Computed values

| formula | symmetry | theory | remark | alloy formation enthalpy from the I-4 parent compounds Ag₂GaAlO₄ and Na₂GaAlO₄ [meV per atom] |
|---|---|---|---|---|
| NaAgGaAlO₄ | I-4, No. 82 | vdW-DF3-opt2 | doubtful: the cell and its end members may not have kept one structure | 2.701 |